- Ge–Si bond cleavage in GeH(SiH$_{3}$)F-SiH$_{3}$ (a cluster model of SiGe) by OH⁻ in aqueous solution, 3 further explicit waters, etchant at 1 mol/L, associative path: B3LYP-D4/C-PCM (remark: this method missed its lab check; ωB97M-V's barriers for Ge and SiGe are far above those from measured etch rates) free energy rise between the two structures that determine the ωB97M-V barrier (25 °C) 119.9 kJ/mol
- silicon, substitutional bismuth impurity neighboring a silicon interstitial, net spin 0 μB at charge +1 and 1 μB at charge 0, in a metastable form at charge 0: hybrid DFT (HSE06) donor level (+/0) above E$_{v}$ 0.96 eV, donor ionization energy (+/0) 0.18 eV